Simulation summary

We ran transition-state theory on r2SCAN+rVV10 (no better than guessing on published processes) on the initial uptake of TaCl5 after the inhibitor aniline (100 Pa; a full layer wherever it stays) on clean Cu(111) vs. methylated amorphous SiO2 as a proxy for SiOCH, with Si-CH3 and OH densities of 2.8 and 1.4 nm⁻² (under 10 Pa of precursor) (remark: this method missed its lab check on sticking probabilities; first steps on ideal surfaces, not a film's selectivity; one patch of a glass that a learned potential made; the limits are for a further step that takes 1 s or no time; the slab may have a lower form; this approach missed its lab check on selectivity; uptake on SiOCH is rough) and found that its lower bound on the orders of magnitude by which uptake is faster on Cu(111) than on SiOCH at 400 °C is -0.2, its lower bound on the orders of magnitude by which uptake is faster on Cu(111) than on SiOCH at 550 °C is -2.3, its upper end of the range of log10(rate on Cu(111) / rate on SiOCH) for uptake at 400 °C is 2.0 and its upper end of the range of log10(rate on Cu(111) / rate on SiOCH) for uptake at 550 °C is 2.5.